DFT results

[PBEsol on r²SCAN+rVV10 geometries] slab of Pca2_1 Hf0.5Zr0.5O2(001) in contact on both sides with the Si face of short-circuited CoSi2(001) electrodes, 8 cation planes thick, ordered alloy, fluorite-type CoSi2 strained to fit the film, abrupt single-domain model, polarization counted from cubic fluorite, with 1 O removed for each outermost cation at its top interface, polarized toward the top interface (remark: not checked against measurements; the electrode is strained by up to 5.1%; includes any change in the interface's reconstruction): energy change from the stoichiometric interface (relative to O2 at 0 K, uncorrected) = 4.42 eV per O removed